Calculated properties

DFT-r2SCAN run on InGaZnO4 (amorphous), Ga atom (bonded to 4 O; 3.35 Å from the defect) at an O vacancy (charge +2; the missing O was bonded to 2 In and 1 Zn; nearest metals In at 1.9 Å, In at 2.3 Å, Zn at 2.4 Å, Ga at 3.4 Å and Ga at 3.5 Å) (remark: not checked against measurements; a learned potential made the glass; includes a lasting rearrangement of the glass; without the cell's charged background, about 0.2 eV higher per unit of positive charge; with the core hole its sign may differ) finished: initial-state Ga 1s binding-energy shift (relative to its element's mean in the defect-free film) = -0.14 eV, initial-state Ga 1s binding-energy shift (relative to the same atom without the defect) = -0.09 eV
r2SCAN + Boltzmann transport with a constant mean free path run on C3La2 in No. 220, r2SCAN structure (remark: not checked against measurements) finished: transverse orbital magnetoresistance Δρ/ρ (averaged over three axes, with field times mean free path at 100 T nm) = 3.3 %, transverse orbital magnetoresistance Δρ/ρ (averaged over three axes, with field times mean free path at 1000 T nm) = 78 %, longitudinal orbital magnetoresistance Δρ/ρ (averaged over three axes, with field times mean free path at 100 T nm) = 1.4 %, longitudinal orbital magnetoresistance Δρ/ρ (averaged over three axes, with field times mean free path at 1000 T nm) = 20 %
HSE06+D3(BJ)//r2SCAN+rVV10 run on a 6-atom Ru cluster on α-cristobalite SiO2(101) with 4.9 single silanols per nm², unreacted with the surface (remark: the same calculation in r2SCAN+rVV10 missed its lab check; may include a change of the surface itself; rests on an intact structure that is metastable against reacting with the surface; the program warned about an electronic state; the flat form isn't level) finished: energy of the heaped or upright form less the flat-lying form = -3.29 eV
DD-PBE0 on HSE06 geometries run on diamond cubic Si in Fd-3m, Ge on Si's site next to interstitial Si, charge +1, spin 1/2, about Cs symmetry, nucleus: Si with 4 Si at 2.35 to 2.37 Å, 4.47 Å from the atom with the most spin (remark: this charge is never the stable one) finished: net spin on the atom (in its Voronoi cell) = 0.023 electrons